DFT results

Calculations on CrSb7As24Te48 [Cm] with a learned potential, harmonic, on a structure that the potential relaxed and DFT didn't yield a frequency of the softest zone-centre optic mode with a machine-learning interatomic potential (negative when imaginary) of 19 cm-1, a MLIP highest zone-center phonon frequency without the non-analytical correction of 234 cm-1, a phonon ω<sub>min</sub> over cell-doubling q (ML potential, < 0 if imaginary) of 8 cm-1, a wavenumber of the largest imaginary mode from a machine-learned force field (written as negative, 0 if absent) of 0 cm-1, a highest phonon frequency from a machine-learned interatomic potential of 234 cm-1 and an average phonon frequency from a machine-learning interatomic potential of 107 cm-1.

With DFT-r2SCAN, we obtain for the (01-11) surface of Ni2ZnGe2 [P-3m1] (no spin) a specific surface energy of 1.15 J m⁻².

With DFT-r2SCAN, we obtain for Nb<sub>5</sub>Ta<sub>2</sub>Ti<sub>4</sub>(023) surface [P-1] a work function of 4.44 eV.

With r2SCAN+rVV10, we obtain for the (211) surface of Ba [Im-3m] a work function of 2.39 eV. When Ba (Im-3m) is measured, the work function is 2.49 eV (polycrystal, averaged literature data).

With a fit to the RPA's screening (on r2SCAN's bands), we obtain for Lu<sub>6</sub>Ge<sub>4</sub>O<sub>17</sub> [P2/c] a range-separation parameter μ of 1.39 Å⁻¹.

Calculations on CsCl-type AlIr with DFT-PBEsol yield a bulk modulus K of 248 GPa.

Calculations on Bi2GeTe4 [R-3m] with r2SCAN+rVV10 yield a total magnetic moment per atom of 0.00 Bohr magnetons per atom.

With DFT-r2SCAN, we obtain for Ag8Cu8Hg8CrGe7S32 [I-4] a mass density of 5.54 g cm⁻³ and an E<sub>coh</sub> of 3.20 eV/atom.

With DFT-r2SCAN, we obtain for CuSc<sub>2</sub>Si<sub>3</sub>(102) surface [Fmmm] a work function of 4.26 eV.

Calculations on Sb<sub>3</sub>TeSe<sub>6</sub> [P2<sub>1</sub>/m] with r2SCAN+rVV10 yield a cell volume per atom of 29.5 Å^3/atom.

With DFT-r2SCAN, we obtain for VFe3Si2 [P-3m1] a formation energy per atom of -0.32 eV/atom.

Calculations on C at an interstitial site in Ni<sub>5</sub>Mn [Cmmm] with DFT-r2SCAN yield a C–host binding energy for a single guest atom of -0.77 eV, a relaxation volume of one C interstitial of 7.9 Å^3 and a change in total magnetization of the cell upon insertion of one C atom of -1.58 μ_B.

Calculations on Ca16CoSi7O32 [P1] with r2SCAN0 (remark: the magnetic order is undecided) yield a site magnetic moment (max.) of 3.10 μ_B and a magnetisation μ<sub>0M</sub> of 0.09 T.

Calculations on GaHf<sub>4</sub>N<sub>2</sub> [Cmcm] with DFT-r2SCAN yield an elongation of the equilibrium crystal habit of 1.09, a flatness of the equilibrium crystal habit of 1.03, a proportion of the equilibrium particle surface occupied by the dominant facet type of 45.2 %, a ⟨γ⟩_Wulff of 1.93 J m⁻², a formation energy ΔE<sub>f</sub> for a 5 nm crystallite of -1.068 eV/atom and a particle sphericity from the Wulff construction of 0.91.

Calculations on HgAg<sub>2</sub>SiTe<sub>3</sub>Se [Cm] with HSE06 with spin-orbit coupling where it matters, averaged at 300 K, over all directions yield a HSE06 mean hole effective mass m<sub>h</sub>* of 0.30 m_e.

Calculations on the (104) surface of La2Pd4GaGe3 [P4mm] with DFT-r2SCAN yield a specific surface energy of 1.06 J m⁻².

Calculations on Ba8In8O19 [Cm] with DFT-r2SCAN yield a high-frequency dielectric constant ε<sub>∞</sub> (r2SCAN) of 4.39.

Calculations on MgCu2-type Pt<sub>2</sub>Ba with DFT-r2SCAN yield a formation energy per atom of -0.87 eV/atom.

Calculations on Mo<sub>5</sub>La<sub>36</sub>TeO<sub>72</sub> [P-1] with DFT-r2SCAN yield a formation energy per atom of -3.41 eV/atom.

Calculations on Mg on In's site in beta-InSe [P63/mmc] with r2SCAN+rVV10, against HSE06's band edges yield a donor transition level below the conduction band minimum of 0.82 eV, an acceptor ionization energy of 0.38 eV, an energy separation between the deepest defect level and the nearest band edge of 0.38 eV, a defect emission peak energy of 0.65 eV and a classical energy barrier to non-radiative capture at the defect of 0.30 eV.

With DFT-HSE06, we obtain for 2H-NbLiSe<sub>2</sub> a computed bandgap energy of 1.01 eV.

With DFT-r2SCAN, we obtain for Pa<sub>3</sub>LiO<sub>8</sub> [C2] a formation energy per atom of -3.69 eV/atom.

With DFT-r2SCAN, we obtain for Sn<sub>2</sub>Au<sub>5</sub> [C2/c] a mass density of 14.01 g cm⁻³, an energy above the convex hull of competing phases of 33 meV atom⁻¹, an E<sub>coh</sub> of 3.42 eV/atom and a density of states at the Fermi level of 0.29 per eV per atom.

With r2SCAN+rVV10, we obtain for AlZn<sub>2</sub>O<sub>2</sub>N [Cmc2<sub>1</sub>] a formation energy per atom of -1.73 eV/atom.